With optB86b-vdW on r²SCAN geometries, we obtain for Cu impurity in TiN (space group Fm-3m, No. 225) (rich limits set by the pure elements or spontaneous vacancies, ignoring other compounds) (remark: the same calculation in r2SCAN missed its lab check) an equilibrium activation energy of diffusion by Ti vacancies, from its most stable site (Ti-rich) of 6.04 eV, an equilibrium activation energy of diffusion by N vacancies, from its most stable site (Ti-rich) of 2.84 eV, an equilibrium activation energy of diffusion by Ti vacancies, from its most stable site (N-rich) of 2.96 eV and an equilibrium activation energy of diffusion by N vacancies, from its most stable site (N-rich) of 9.82 eV.

With RPBE on r²SCAN geometries, we obtain for W impurity in TiB2 (space group P6/mmm, No. 191) (rich limits set by the pure elements or spontaneous vacancies, ignoring other compounds) (remark: the same calculation in r2SCAN missed its lab check; may not be converged with the cell's size; this route is in doubt) an equilibrium activation energy of diffusion by Ti vacancies, from its most stable site (Ti-rich) of 11.81 eV and an equilibrium activation energy of diffusion by Ti vacancies, from its most stable site (B-rich) of 8.71 eV.

Calculations on Zn impurity in Ti5Si3 (space group P6_3/mcm, No. 193) (rich limits set by the pure elements or spontaneous vacancies, ignoring other compounds) with RPBE on r²SCAN geometries (remark: the same calculation in r2SCAN missed its lab check) yield an equilibrium activation energy of diffusion by Ti vacancies, from its most stable site (Ti-rich) of 6.70 eV and an equilibrium activation energy of diffusion by Ti vacancies, from its most stable site (Si-rich) of 3.56 eV.

With r2SCAN, we obtain for dissolved Co in TiSi2 (space group Fddd) (rich limits set by the pure elements or spontaneous vacancies, ignoring other compounds) (remark: this method missed its lab check; this route is in doubt) an equilibrium activation energy of diffusion by Ti vacancies, from its most stable site (Ti-rich) of 9.40 eV, an equilibrium activation energy of diffusion by Si vacancies, from its most stable site (Ti-rich) of 2.13 eV, an equilibrium activation energy of diffusion by Ti vacancies, from its most stable site (Si-rich) of 6.32 eV and an equilibrium activation energy of diffusion by Si vacancies, from its most stable site (Si-rich) of 3.81 eV.

Calculations on dissolved Mn in Ti2N (space group P42/mnm) (rich limits set by the pure elements or spontaneous vacancies, ignoring other compounds) with RPBE on r²SCAN geometries (remark: the same calculation in r2SCAN missed its lab check) yield an equilibrium activation energy of diffusion by Ti vacancies, from its most stable site (Ti-rich) of 5.35 eV and an equilibrium activation energy of diffusion by Ti vacancies, from its most stable site (N-rich) of 3.57 eV.